Calculated properties

Q: What does DD-r2SCAN give for nickel at an interstitial site in monoclinic hafnium oxide (P2_1/c, no. 14) (net magnetization 0 μB (q = 0), 1 μB (q = -1)) (remark: one charge is never the lowest (negative U))?
A: The (0/-) level relative to the valence band maximum is 5.84 eV and the (0/-) level's depth below the conduction band minimum is 0.74 eV.

Task: estimate the r2SCAN+rVV10 with PBEsol's Born charges and ε∞ result for a rutile TiO2 supercell (16 formula units) containing 2 interstitial H plus 1 Pb substituting for Ti (lowest-energy configuration found, relaxed to zero stress, space group P1, ideal rutile axes with a ≤ b, single domain at 0 K and constant strain) (remark: this method missed its lab check; the rutile cell can't hold a distortion that may lower it; undoped rutile TiO2 comes out much too soft).
Answer: mean static relative permittivity 130, static dielectric constant ε0 in the a direction 116, static dielectric constant along b 109 and static permittivity parallel to the c axis 166

Q: What does r2SCAN give for an O atom (bonded to 3 Zn; to 1 In and 3 Zn without the defect; 3.08 Å from the defect) at an O vacancy with one H 3.4 Å away (charge -1; as H on metal; the missing O was bonded to 1 Ga and 3 Zn; the metals nearest to the vacant site are Zn at 1.5 Å, Ga at 1.6 Å, Zn at 2.8 Å, Zn at 3.3 Å and Zn at 3.4 Å) in amorphous In-Ga-Zn oxide (In:Ga:Zn = 1:1:2) (remark: not checked against measurements; a learned potential made the glass; metals trap two of the electrons, and in HSE06 such forms are almost never as stable as charge +1; without the cell's charged background, about 0.2 eV higher per unit of positive charge; with the core hole its sign may differ)?
A: The O 1s XPS binding energy shift (initial-state approximation) referenced to the mean of all O sites in the defect-free film is -0.76 eV and the O 1s binding energy shift in the initial-state approximation, relative to the same atom without the defect is -0.47 eV.

Q: What does RPBE//r2SCAN+rVV10 give for the ligand transfer F* + SiCl(CH3)3 → Cl* + SiF(CH3)3, which hands Cl to a top Al atom (originally bonded to 3 O and 3 F) on fluorinated alpha-Al2O3(0001), 15.3 F/nm² (surface unit cell of 1.37 nm²) (remark: not checked against measurements)?
A: The reactant adsorption energy before reaction (negative means binding) is 0.17 eV and the overall reaction energy for the lowest-energy surface structure found, separated reactants to separated products is 0.95 eV.

Task: estimate the HSE06 result for S on O's site next to interstitial F in alpha-quartz SiO2 (P3221) (charge 0, spin 1/2, about C1 symmetry, nucleus: O with 2 Si at 1.61 to 1.62 Å, 2.89 Å from the atom with the most spin).
Answer: isotropic ¹⁷O hyperfine constant A_iso -9.68 MHz, electron–nuclear dipolar coupling constant T for ¹⁷O (A∥ = A_iso + 2T) -5.38 MHz, electric quadrupole interaction constant eQV_zz/h of O-17 -4.99 MHz, asymmetry parameter of the electric-field-gradient (EFG) tensor 0.18, integrated spin magnetization in the atom's Voronoi volume 0.033 electrons and integrated s spin density inside the atomic PAW sphere 0.001 electrons

Q: What does LAK ΔSCF on r2SCAN geometries give for an O atom (neighbours Zn at 1.91 Å (which has 4 O), In at 2.08 Å (5 O), Zn at 2.21 Å (4 O), In at 2.25 Å (6 O); 2.56 Å from the defect) at an O vacancy holding one H (charge -1; as H on metal; the missing O was bonded to 3 In and 1 Zn; nearest metals In at 1.6 Å, In at 2.0 Å, Zn at 2.1 Å, In at 2.7 Å and In at 3.4 Å) in a-InGaZnO (In:Ga:Zn = 5:1:3) (remark: not checked against measurements; a learned potential made the glass; it may ionize in a larger cell; metals trap two of the electrons, and in HSE06 such forms are almost never as stable as charge +1; without the cell's charged background, about 0.2 eV higher per unit of positive charge)?
A: The O 1s core-level shift (CLS) from the mean O binding energy in the pristine film is -0.28 eV.

Task: estimate the r2SCAN on r2SCAN+rVV10 geometries result for a surface Ga atom (bonded to 3 N, and to C of the adsorbate; 1.7 Å below the adsorbate-free surface's top heavy atom) beside reacted CO (turned into CH2NO (with NH2 from the slab, on Ga)) on GaN(10-10) with one NH2 on each surface Ga atom and one H on each surface N atom (surface coverage 1.01 nm⁻²) (remark: other products may be lower).
Answer: Bader charge on Ga in the ground state 1.50 e and Bader charge on Ga in the core-hole state, including the charge of the hole 1.78 e

Task: estimate the r2SCAN+rVV10 result for the reaction Si-O + H2 → Si-H + H-O of one molecule with one Si-O bond in amorphous Al2SiO5 (at one 1.57 Å bond picked for a low transition state, with the attacked Si bonded to 4 O, and the leaving O to 1 Si and 1 Al at an angle of 147° to the bond, before the molecule comes) (remark: a learned potential made the glass).
Answer: net Bader charge of the silicon atom under attack 3.24 e and Bader charge on the leaving O atom -1.62 e

Q: What does DD-PBE0 on r2SCAN geometries give for a single Ir impurity atom in glassy SiOₓ with x = 1.5 (q = 0, cell-to-cell mean) (remark: not checked against measurements; the glass is a bond-switching model; may be too low, as a lower state was found)?
A: The Em (10 Å, from lowest-energy site) is 3.84 eV.

Task: estimate the r2SCAN result for AlSb (F-43m) with 6.25% of the Al atoms replaced by Sn (1.1×10²¹ cm⁻³) (periodically repeated neutral dopants, r2SCAN+rVV10 lattice constants of the pristine host, site symmetry -43m) (remark: not checked against measurements; the moment in the relaxation may come from a coarse k-mesh).
Answer: total magnetization per dopant atom 0.68 Bohr magnetons

Q: What does RPBE//rev-vdW-DF2 give for the reaction TaBr5* → TaBr4* + Br* on Si-terminated TaSi2(10-12) precovered with 6.5 CH3 per nm² (1.53 nm² cell) (remark: the saddle has no imaginary mode on a rigid slab; the surface itself rearranges; the layer rearranges into a higher form than its reference, and a lower one may exist; getting through the layer probably has a higher barrier; it binds differently on the clean surface)?
A: The ΔΔE_TS (covered − clean, each vs. gas phase) is 2.94 eV.

Q: What does rev-vdW-DF2//r2SCAN+rVV10 give for the etch reaction MnCl2(s) + CH3COOH(g) → MnCl(CH3COO)(g) + HCl(g) of bulk MnCl2 (R-3m) (remark: only r2SCAN+rVV10 has a lab check's verdict)?
A: The total reaction energy per atom removed is 2.09 eV.